Computed values

## a-HfO<sub>2</sub>/a-In<sub>2</sub>O<sub>3</sub> interface with a nearby oxygen vacancy, site with 1 Hf and 2 In neighbors in amorphous In<sub>2</sub>O<sub>3</sub>, 0.6 Å away from interface 1
TASK results
remark: one site in one model; one charge is only metastable; the glass itself may hold the carrier; a lower state of another sort isn't counted; a lower structure may be missing; the same calculation in HSE06 missed its lab check
E(+2/+1) − E<sub>V</sub>, with E<sub>V</sub> of amorphous In<sub>2</sub>O<sub>3</sub>: 2.03 eV